Computed values

According to ωB97X-D3(BJ), the post-reaction complex for the gas-phase ligand metathesis Ta(CH3O)5 + Zn(C2H5)2 → Ta(C2H5)(CH3O)4 + Zn(C2H5)(CH3O) (singlet) has a Zn-O internuclear distance for the bond formed in going from reactants to products of 2.06 Å and a Mayer bond order of the Zn–O bond formed in the reaction of 0.33.